CaMg5As4 (P-3m1), -1% biaxial strain in the (0001) plane; PBEsol; mean electron mass 0.34 electron masses
B<sub>2</sub>S<sub>2</sub>O<sub>9</sub> (C2); rev-vdW-DF2; mean electron mass 0.68 electron masses
Rb2SiH6 (Fm-3m), -2% biaxial strain in the (111) plane; mTASK; mean electron mass 0.48 electron masses
CdIn<sub>2</sub>S<sub>4</sub> (R-3m); r²SCAN+D3(BJ); mean electron mass 0.33 electron masses [observed: CdIn2S4 (Fd-3m): electron mass 0.18 m_e]
MgHgBeS3 (P3m1); LDA; mean electron mass 0.19 electron masses
WMo2Se4Te2 (P3m1); SOGGA (remark: doubtful); mean electron mass 0.67 electron masses
Li3SbS3 (R-3), +2% biaxial strain in the (0001) plane, other dimensions held; PBEsol; mean electron mass 0.81 electron masses
ordered Cd<sub>0.8</sub>Zn<sub>0.2</sub>Se<sub>0.2</sub>Te<sub>0.8</sub> (R3m); AM05; mean electron mass 0.06 electron masses